PBEsol+SOC gives a cobalt-for-iron substitution (Co_Fe) (next to 4 Al, 6 Fe and 4 Si) in iron aluminum silicide (Fe3AlSi2) [P4/mmm] (1 in 12) a mean density of states in a window of roughly ±0.4 eV centred on E_F of 0.527 states/eV per atom.